Ag3YBr6 (Fm-3m), on the lattice of Na3YBr6 / MS2 / theoretical electronic band gap 0.59 eV
alpha-BeCl2 (Ibam), +3.6% biaxial strain in the (001) plane / r2SCAN / theoretical electronic band gap 7.14 eV
ScVGaAs (Pmn21), at 4 GPa / PBEsol / theoretical electronic band gap 0.00 eV
ordered MgSn₀.₅Ge₀.₅O₃ (R3, #146) / PBE0@PBE / theoretical electronic band gap 4.71 eV
BaCa₂PAs (P4mm, #99), ε_biax = +1.6% in the (100) plane / HSE06@PBE / theoretical electronic band gap 2.19 eV
ordered Mg₀.₅Zn₀.₅O (P3m1, #156), -1% [0001] uniaxial strain / PBE+D3(BJ) / theoretical electronic band gap 1.84 eV; vs experiment: Mg0.5Zn0.5O (alloy): band gap = 4.5 eV (film, metastable solid solution)
ordered AlSeCl₀.₅Br₀.₅ (Pmm2, #25), +2.4% biaxial (001) strain at constant perpendicular cell length / PBE+D3 / theoretical electronic band gap 1.50 eV
ordered Hf₀.₅Zr₀.₅Se₂ (P3̄m1, #164), ε_biax = +2% in the (0001) plane / HSE06 / theoretical electronic band gap 0.85 eV